HSE06@PBE predicts that a nanosheet of Mo₂S₃Se [P2₁/m] (2-layer slab) has a calculated lowest direct bandgap of 1.991 eV. PBE gives the (010) surface of B4N3P [Cm] (5.5 Å film) (remark: doubtful: the cells may differ in a second way, such as a distortion that only some of them made, so their differences needn't come from the stated change) a calculated lowest direct bandgap of 2.729 eV.